Calculated properties

crystal; space group; system; method; remark; result
trigonal magnesium zinc oxide (MgZn5O6); P31m; -; GGA-PBEsol; -; cell volume per atom 11.9 Å3/atom
trigonal Cd2Zn2S3Se; P3m1; -; mBJ; -; theoretical electronic band gap 2.23 eV
monoclinic RbTlTeSe4; Cm; cell parameters taken from KTlTeSe4; GGA-PBEsol; without LO-TO splitting; top zone-centre optical mode 234 cm-1
cubic strontium zirconium oxide (Sr6ZrO8); Fm-3m; -; PET-OMat-S+D3(BJ) (machine-learned potential); -; "longitudinal wave speed cL in a polycrystal 5.838 km s⁻¹; S-wave velocity of the polycrystalline material 3.431 km s⁻¹; Debye temperature from elastic constants 436.9 K"
Ba4CaTe5; I4/mmm; on the lattice of Sr4CaTe5; PET-OMat-S (machine-learned potential); -; lowest zone-centre optic mode frequency (negative when imaginary) 23.34 cm-1
triclinic Cd2Zn4TeSSe4; P1; -; GGA-PBEsol; -; electron effective mass m* 0.08 mₑ
orthorhombic SnAsSe; Pnna; -; LDA; -; formation enthalpy -0.13 eV per atom
rhombohedral zinc tin fluoride (ZnSnF6); R-3; (0001) in-plane biaxial strain of -3%; GGA-PBEsol; -; static relative permittivity 6.5
trigonal AlB3P2As2; P3m1; -; r²SCAN+D3(BJ)-ATM+SOC; -; density of states within about 0.2 eV of the Fermi energy 0.120 states/eV per atom
monoclinic YBS3; C2/m; (001) in-plane biaxial strain of +1.5%; HSE; -; theoretical electronic band gap 2.27 eV
tetragonal tungsten oxide (WO3); P-421m; -; B3LYP; -; lowest zone-centre optic mode frequency (negative when imaginary) 43.89 cm-1
tetragonal platinum zinc germanide (Pt4ZnGe2); P4/mmm; -; r²SCAN+SOC; -; density of states within about 0.2 eV of the Fermi energy 0.291 states/eV per atom